DFT results

gaseous RuF2Cl2, name: dichlorodifluororuthenium by B2GP-PLYP-D3(BJ)//ωB97X-D3(BJ) (remark: not checked against measurements) -> anion vertical detachment energy 4.65 eV